Computed values

ZnCd3SSe3 [Amm2, no. 38] by PBEsol => average volume per atom 25.8 Å3/atom
Fe2Ge, film, in (110) orientation,, around 11 Å in thickness by HSE06 => magnetization M 1.88 Bohr magnetons per atom
AuMgCa4 [F-43m, no. 216], Al on the Mg site (AlMg), 1 out of 4 by r²SCAN => substitutional energy -0.25 eV
Ta3C2N [Ama2, no. 40] by HSE06 (remark: doubtful: it includes the strain energy of another functional's geometry) => formation energy from the elements -0.60 eV per atom
Al4Ga3P3Sb4 [Cm, no. 8], neutral Ga vacancy defect (VGa) (next to 4 Sb), 42-atom host supercell by LDA => calculated largest spacing between adjacent energy levels near the Fermi level 0.223 eV, calculated E_LUMO − E_HOMO 0.000 eV
Ga6CrLa2 [Fm-3m, no. 225] by PBEsol (remark: not the ground state) => spin polarization P close to the Fermi level 45.78 %, G_Hill 43.21 GPa, polycrystalline Young's modulus (Hill) 109.5 GPa, elastic tensor component C11 178.3 GPa, elastic tensor component C12 28.53 GPa, elastic tensor component C44 29.38 GPa
Zn2PtCo [Fm-3m, no. 225] by PBEsol => lattice parameter a 5.877 angstrom
Ti4P3 [I-43d, no. 220], neutral P vacancy defect (VP), P-rich case, periodic cell with 28 atoms by HSE06 (remark: doubtful: it includes the strain energy of another functional's geometry) => formation energy E_f 2.86 eV